[r2SCAN+rVV10] PtTeS (P3m1): mean interband ε2 from 800 to 2500 nm = 29
[r2SCAN+U] Sr2FeRuO6 (strontium iron ruthenium oxide) (Fm-3m): distance to the next valence band of its spin = 0.02 eV
[DFT (r2SCAN)] Ba2AuSi2 (barium gold silicide) (C2/m): shear modulus = 24.5 GPa, Young's modulus = 61.6 GPa, Poisson ratio = 0.26, density = 6.07 g/cm³, hydrostatic bulk modulus = 42.4 GPa, universal anisotropy index = 0.23
[DFT (r2SCAN)] Nb-Co-Ga-Bi compound Nb2Co2GaBi (I-42d): shear modulus = 83.1 GPa, Young's modulus = 213 GPa, Poisson ratio = 0.28, density = 9.52 g/cm³, hydrostatic bulk modulus = 163 GPa, universal anisotropy index = 0.11